DFT results

1. N substituting for O at the 180° domain wall on (010) in ferroelectric orthorhombic (Pca2_1) HfO2, with the tetragonal pattern reversed and the polar layers in register, which is locally Pbca, charge -1, defect at (0.25, 0.25, 0.25) of the non-polar parent's cell, 4-fold O site, one defect per 53 Å² of wall, wall moving with oxygen staying in its cation tetrahedron: PBEsol on r²SCAN+rVV10 geometries (remark: not checked against measurements) Eb of the pristine domain wall (same wall area) 1.937 eV
2. 4H-silicon carbide, interstitial P, 4H, q = +3, n_def = 1×10²⁰ cm⁻³, without phonon-carrier scattering, isotropic average: PBEsol (partly with r²SCAN force constants) + T-matrix and Boltzmann transport (remark: the same calculation in r2SCAN missed its lab check on dopants that give free carriers; the defect's scattering is probably a little low; from a small supercell, whose images affect the defect strongly; the force constants are rough) κL reduction at 300 K 44 %, excess thermal resistivity at 300 K 1.9 m K/kW
3. N vacancy near the Si3N4/Al0.25Ga0.75N interface, polar faces of Al0.25Ga0.75N, 1.4 Å into the Al0.25Ga0.75N from interface 1, the metal face, (0001), of Al0.25Ga0.75N against Si3N4, total charge +1, reaction: the N vacancy + H2 → 2 H on its cations: HISS (remark: one path at one site in one model; the start is hardly a minimum; not checked against measurements) forward barrier height 0.00 eV, reaction energy (negative = exothermic) -2.11 eV
4. Ru (0001), bare, reaction Ti(NMe2)4 → Ti(NMe2)3* + NMe2* (Ti(NMe2)4 = tetrakis(dimethylamido)titanium) at a full inhibitor layer of bis(dimethylamino)dimethylsilane (bound by SiMe2(NMe2)2 → SiC6H17N2* + ½ H2; 1.9 per nm²), A = 1.57 nm² per cell: optB88-vdW//r²SCAN+rVV10 (remark: not checked against measurements; a structure isn't fully relaxed; from a constrained structure, not a true saddle; the inhibitors move aside, over an unknown barrier) ΔE‡ relative to the separated reactants 1.91 eV, surface reaction barrier starting from the adsorbed state 2.75 eV, ETS(inhibited) − ETS(uninhibited), each at its best site 4.19 eV
5. V_O defect in amorphous In-Ga-Zn oxide, In/Ga/Zn = 1/3/2, mean value for oxygen positions surrounded by 1 In, 2 Ga and 1 Zn: r²SCAN (remark: a learned potential made the glass; not checked against measurements) relative energy with respect to the average oxygen site, charge +2 -0.19 eV
6. LaF3(0001) slab, reaction La(NH3)* + NH3(g) → La(NH3)2* at a top La atom (originally bonded to 9 F), surface area of 1.33 nm² per cell: rev-vdW-DF2//r²SCAN+rVV10 (remark: not checked against measurements; a state may be metastable) reaction energy of the ligand's uptake -0.06 eV
7. β-gallia (C2/m, No. 12), Au incorporated on the Ga sublattice, most stable configuration of each charge state: r²SCAN (remark: not checked against measurements) P_min (q = 0), lowest principal value of the elastic dipole tensor Pij (P > 0 for expansion) 5.8 eV, P2 (q = 0), elastic dipole tensor eigenvalue with P1 ≤ P2 ≤ P3 (positive for expansion) 7.6 eV, P1 in the 0 charge state (elastic dipole principal values ordered P1 ≥ P2 ≥ P3, positive for dilatation of the crystal) 18.3 eV
8. silicon, pair made of substitutional Zn and interstitial F, charge 0, spin 1/2, about Cs symmetry, nucleus: Si with 1 Zn at 2.32 Å and 3 Si at 2.32 to 2.35 Å, 4.12 Å from the atom with the most spin, mean of 2 alike: HSE (remark: the isotropic part lacks core polarization) ²⁹Si a_iso -11.9 MHz, anisotropic ²⁹Si hyperfine constant b (A∥ = a + 2b) -6.30 MHz
9. Mo (bcc) Σ57[1-10](445) STGB: RPBE (remark: not checked against measurements) work of separation of the interface 3.80 J m-2
10. amorphous InGaZnO4 with a low mass density of 5.53 g cm⁻³, O atom (bonded to 2 Ga and 1 Zn at 1.88 to 1.97 Å), quenched structure 4, no defects: r²SCAN with semicore states (remark: such values missed their lab check; a learned potential made the glass) ¹⁷O C_Q 5.37 MHz
11. gaseous ReBr5, name: rhenium pentabromide: binary-encounter-Bethe (BEB) theory on Hartree-Fock orbitals with an ωB97M-V threshold (remark: not checked against measurements; its ionization threshold is unsure; Hartree-Fock's electronic state may differ from DFT's) total electron impact ionisation cross-section at 10 eV 0.313 Å², total electron impact ionisation cross-section at 12 eV 1.46 Å², total electron impact ionisation cross-section at 15 eV 4.73 Å², total electron impact ionisation cross-section at 20 eV 10.8 Å², total electron impact ionisation cross-section at 30 eV 18.1 Å², total electron impact ionisation cross-section at 50 eV 23.1 Å²
12. Na and In co-doped wurtzite ZnO (8.33% and 8.33% of cation sites, respectively), stress-free, Zn40Na4In4O48 SQS supercell, one configuration, monodomain: r²SCAN+rVV10 (remark: this method missed its lab check) d33 18.6 pm/V, d31 -8.5 pm/V, d15 -15.4 pm/V, effective thin-film piezoelectric constant d33,f, clamped in plane, along c 8.25 pm/V
13. F-covered α-cristobalite SiO2(101), 4.9 F per nm², reaction Si* + F* + HCOOH(g) → Si(HCOO)* + HF(g) at a top Si atom (originally bonded to 3 O and 1 F), surface area of 1.63 nm² per cell: ωB97M-V//r²SCAN+rVV10 (remark: not checked against measurements) reaction energy of the ligand's uptake 0.51 eV
14. TiBr4/C54-TiSi2(111) (Si termination, Br precoverage 8.8 nm⁻²), in-plane cell area 1.36 nm²: r²SCAN+rVV10//rev-vdW-DF2 (remark: the same calculation in rev-vdW-DF2 missed its lab check on clean surfaces; the surface itself rearranges; it may split as it lands; an adsorbed state may be short-lived; the layer has a lower arrangement that the search missed; the search may have missed a lower arrangement of the layer; may include a further rebuilding of the surface; the layer is metastable; it binds differently on the clean surface) ΔΔE_ads vs. clean surface (positive = weaker binding) 0.48 eV
15. five-coordinate site of α-AlF3(01-12), ligand transfer F* + BBr3 → Br* + BFBr2, which hands Br to a top Al atom (originally bonded to 5 F), surface area of 1.92 nm² per cell: RPBE//r²SCAN+rVV10 (remark: not checked against measurements) pre-reaction adsorption energy, negative for a bound state 0.27 eV, reaction energy from the separated reactants to the adsorbed products, before desorption 0.04 eV
16. Mg and Si co-doped wurtzite GaN (12.5% and 12.5% of cation sites, respectively), stress-free, one Ga36Mg6Si6N48 SQS, most favourable unconstrained ferroelectric reversal path identified in a cell of 48 f.u.: LDA (remark: not checked against measurements) energy barrier for polarization reversal 98.7 meV per formula unit
17. otherwise clean Si(001)-2×1 with one Ga atom in the nearest like top site not bonded to the site, reaction Cl* + H* → HCl(g) (recombinative desorption) at the two atoms of one dimer (Si-Cl and Si-H), A = 2.36 nm² per surface cell: rev-vdW-DF2//r²SCAN+rVV10 (remark: not checked against measurements) energy of reaction to the separated products 2.67 eV
18. gas-phase dissociative electron attachment e⁻ + Sn(vinyl)4 → Sn(vinyl)3 + C2H3⁻: r²SCAN-D4//ωB97X-D3(BJ) (remark: not checked against measurements) thermodynamic threshold (T = 0 K) 2.45 eV
19. scission of surface-bound CH2CH into surface-bound CH2 and CH on the Ni/Si termination of NiSi(111): harmonic transition-state theory on optB88-vdW//rev-vdW-DF2 (remark: the same calculation in rev-vdW-DF2 missed its lab check on barriers; the barrier may be too low, as DFT didn't follow the whole path) log10(kf/s⁻¹) at 200 °C -6.7, log10(kf/s⁻¹) at 300 °C -3.2, log10(kf/s⁻¹) at 400 °C -0.7, log10 of the backward rate constant in site⁻¹ s⁻¹ at 300 °C and unit coverages -0.5
20. gaseous GaF2Cl, name: chlorodifluorogallium: ωB97M-V without VV10//ωB97X-D3(BJ) electric dipole moment 1.11 D
21. Si(110) with an overlayer of SiO2 (model 2), Si atom (bonded to 3 O at 1.61 to 1.62 Å and 1 Si at 2.29 Å; 0.5 Å into the Si from the interface) in a stack: r²SCAN ΔSCF on HSE06 geometries (remark: atoms' shifts narrowly missed their lab check; one small model of the interface; the frozen core made Si's shifts 12% too large in test molecules) Si 2p chemical shift from the average binding energy in the bulk-like region of the elemental Si 2.17 eV
22. gas-phase ion-pair formation e⁻ + MoOCl(OEt) → MoO(OEt)⁺ + Cl⁻ + e⁻: r²SCAN-D4//ωB97X-D3(BJ) (remark: not checked against measurements) thermodynamic threshold (T = 0 K) 8.44 eV
23. NaTaO3 (perovskite), epitaxial (001) film, in-plane biaxial strain of 0%, orthorhombic Pnma, pseudocubic a ≤ b, monodomain, 0 K, strain held fixed: GGA-PBEsol (remark: the same calculation in r2SCAN+rVV10 missed its lab check; the soft mode is very sensitive to the pseudopotentials) lowest eigenvalue of ε(0) 139, middle eigenvalue of the static dielectric tensor 149, largest eigenvalue of the static dielectric tensor 204
24. cubic iridium (Fm-3m, No. 225), free-standing 1.78 nm thick (111) film, 8 atomic planes, ordered array of 7.8 F adatoms per nm² on the upper surface, at 300 K, current flow in the [1-21] direction: r²SCAN (remark: not checked against measurements) width-normalised ballistic conductance for a chemical potential shift of -0.2 eV 35.6 G₀/nm, width-normalised ballistic conductance for a chemical potential shift of -0.1 eV 35.0 G₀/nm, width-normalised ballistic conductance for a chemical potential shift of +0.1 eV 34.0 G₀/nm, width-normalised ballistic conductance for a chemical potential shift of +0.2 eV 34.8 G₀/nm
25. gaseous BH3(SMe2), name: (dimethyl sulfide)trihydridoboron: ωB97M-V//ωB97X-D3(BJ) energy of the optimised cation relative to the vertically ionised molecule -0.96 eV
26. gas-phase dissociative ionization e⁻ + AlMe(OH)2 → AlMe(OH) + OH⁺ + 2 e⁻: PBE0-D3(BJ)//ωB97X-D3(BJ) (remark: not checked against measurements) thermodynamic threshold (T = 0 K) 18.25 eV
27. SiGe (F-43m) at a substitutional Bi doping level of 8.7×10²⁰ cm⁻³ (Ge-site dopant fraction x = 3.7%), chemically ordered alloy, periodic neutral impurities, r2SCAN lattice of the undoped host: r²SCAN (remark: the same calculation in HSE06 missed its lab check) change in the electron optical mass on including SOC (rigid bands of the undoped host filled with as many electrons) 0.0 %
28. clean rutile GeO2(110) surface, etch step HCl(g) → Cl (on 1 Ge) + H (on 1 O) (HCl splitting its H-Cl bond, starting over Ge and O), simulation cell of 1.07 nm²: r²SCAN+rVV10 (remark: not checked against measurements; no saddle was found; sensitive to the slab's thickness) activation energy relative to the start of the reaction path 0.00 eV
29. B1 BaO, stress-free, space group Fm-3m, pseudocubic axes a ≤ b ≤ c: r²SCAN+rVV10 (remark: this method missed its lab check; the soft mode is very sensitive to the pseudopotentials) a-axis soft-mode frequency 113 cm-1, soft-mode frequency ωs in the b direction 113 cm-1, soft phonon frequency for polarization along c 113 cm-1, relative contribution of the soft mode to the lattice dielectric constant along a 1, relative contribution of the soft mode to the lattice dielectric constant along b 1, soft-mode share of the c-axis lattice permittivity 1
30. gas-phase dissociation Ir(acac)(chd) → Ir(chd) + acac, acac: acetylacetonato, chd: 1,3-cyclohexadiene: ωB97M-V//ωB97X-D3(BJ) (remark: not checked against measurements) BDE at 0 K 5.23 eV
31. gaseous Te(NHMe), name: (methylamido)tellurium: ωB97M-V//ωB97X-D3(BJ) (remark: not checked against measurements; a ground state's spin is unsure; spin-contaminated) adiabatic ionization energy 7.78 eV
32. hydroxylated m-ZrO2(-111) surface (4.5 bridging OH/nm²), tricarbonyl(trimethylenemethane)ruthenium adsorbed on a full inhibitor layer of aniline (bound by aniline + OH* → C6H6N* + H2O; 2.3 per nm²), A = 1.33 nm² per cell: transition-state theory on HSE06-D3(BJ)//r²SCAN+rVV10 (remark: not checked against measurements; with estimated vibrations) Arrhenius activation energy of molecular desorption at 250 °C 0.88 eV, log10(k_des/s⁻¹) for molecular desorption at 150 °C 7.0, log10(k_des/s⁻¹) for molecular desorption at 250 °C 9.0, log10(k_des/s⁻¹) for molecular desorption at 350 °C 10.3